Calculated properties

ωB97X-D3(BJ) run on gaseous Sb(SiMe3)Cl2⁻, doublet, anion of: dichloro(trimethylsilyl)antimony finished: Sb–Si distance = 2.546 Å, shortest centre–ligand Sb–Cl bond distance = 2.598 Å, longest Sb(center)–Cl(ligand) distance = 2.639 Å, angle subtended at Sb by two Cl atoms = 171 deg, smallest Cl–Sb–Si bond angle = 81 deg, ∠(Cl–Sb–Si)_max = 90 deg